Q: What does r²SCAN give for rhombohedral CS$_{3}$Se$_{4}$Y$_{8}$ (R$\bar{3}$m, No. 166)?
A: The density of states at the Fermi level is 0.32 per eV per atom.

Task: estimate the r²SCAN+U result for VOF (Ama2).
Answer: electron effective mass m* 4.30 m₀

Task: estimate the r²SCAN result for orthorhombic Y$_{4}$ZnTe (yttrium zinc telluride) (Pnma, No. 62).
Answer: magnetic moment 0.03 μB/atom

Task: estimate the r²SCAN+rVV10 result for monoclinic K$_{3}$Pr$_{2}$HoTe$_{6}$ (potassium praseodymium holmium telluride) (C2/m, No. 12).
Answer: V/N 36.5 Å^3/atom

Q: What does r²SCAN give for ZrFeNiAl (F-43m)?
A: The free-carrier plasma energy without interband screening is 3.31 eV, the lowest plasmon energy is 15.98 eV, the solar absorptance α$_{s}$ (opaque) is 47 %, the visible light transmission (VLT) through a 10 nm film is 28 % and the average interband ε₂ between 800 and 2500 nm is 31.

Task: estimate the r²SCAN result for hexagonal Pt-In-Sn compound Pt$_{2}$InSn$_{2}$ (P6$_{3}$/mmc, No. 194).
Answer: mean Bader effective charge Q$_{B}$ of Pt -1.16 e, mean Bader effective charge Q$_{B}$ of In 0.79 e and mean Bader effective charge Q$_{B}$ of Sn 0.76 e

Q: What does r²SCAN + spin-orbit coupling give for monoclinic Cs$_{2}$Pb$_{2}$S$_{2}$Te (C2/m, No. 12)?
A: The SOC-induced valence-band spin splitting is 0.00 meV, the valence-band spin-splitting coefficient α is 0.00 eV Å, the conduction-electron spin splitting is 0.00 meV and the CB spin-splitting coefficient α is 0.00 eV Å.

Q: What does r²SCAN give for SrYMg2Ni8 (R3m)?
A: The shortest Ni–Ni distance is 2.42 Å, the Mg–Ni nearest-neighbor distance is 2.85 Å, the Y–Ni nearest-neighbor distance is 2.86 Å and the Sr–Ni nearest-neighbor distance is 2.91 Å.

Q: What does r²SCAN give for tetragonal LaSSe (I4/mmm, No. 139)?
A: The V/N is 24.2 Å^3/atom.

Q: What does r²SCAN give for cubic CaMn$_{4}$P$_{12}$ (calcium manganese phosphide) (Im$\bar{3}$, No. 204)?
A: The calcium electric field gradient (V$_{zz}$) is 0.00 ×10²¹ V/m², the manganese electric field gradient (V$_{zz}$) is -2.64 ×10²¹ V/m², the η$_{Q}$(Mn) is 0.00, the unsigned quadrupole coupling constant (QCC) of Mn is 21.1 MHz, the position of the highest-frequency peak in the manganese NQR spectrum is 6.33 MHz and the phosphorus electric field gradient (V$_{zz}$) is -6.61 ×10²¹ V/m².

Q: What does r²SCAN give for tetragonal HfCoRu$_{2}$C (hafnium cobalt ruthenium carbide) (P4/mmm, No. 123)?
A: The interband ε$_{2}$ at 0.5 eV is 21, the interband ε$_{2}$ at 0.75 eV is 17, the interband ε$_{2}$ at 1 eV is 14, the interband ε$_{2}$ at 1.25 eV is 18, the interband ε$_{2}$ at 1.5 eV is 22 and the interband ε$_{2}$ at 2 eV is 19.

Q: What does HSE give for C12H9BrN2O (P-1)?
A: The computed minimum direct band gap is 3.56 eV and the computed band gap including spin-orbit coupling is 3.53 eV.

Q: What does r²SCAN give for orthorhombic AsH$_{2}$K (Pmmn, No. 59)?
A: The E$_{form}$ is -0.29 eV/atom.

Task: estimate the r²SCAN+rVV10 result for monoclinic C$_{13}$H$_{16}$O$_{3}$ (P2$_{1}$, No. 4).
Answer: V/N 8.4 Å^3/atom

Q: What does r²SCAN+U+rVV10 give for KTlMn2Br6 (C2/c)?
A: The ΔE$_{hull}$ is 91 meV/atom, the mass density is 4.20 g cm⁻³ and the DFT+SOC formation energy is -1.254 eV/atom.

Q: What does r²SCAN + spin-orbit coupling give for V2RhPd (P4/mmm)?
A: The orbital contribution to the V magnetic moment with spins oriented along the c axis is -0.010 μ_B and the orbital moment of V for a-axis magnetisation is -0.007 μ_B.